First-principles data

Task: estimate the HISS result for substitutional N on the O site near the amorphous Al2O3/bixbyite In2O3(001) interface (depth into In2O3 (bixbyite) from interface 1: 7.2 Å) (remark: one site in one model; the same calculation in HSE06 missed its lab check).
Answer: ε(+2/0) relative to the valence band maximum of bixbyite In2O3 2.07 eV and ε(0/-1) relative to the valence band maximum of bixbyite In2O3 2.54 eV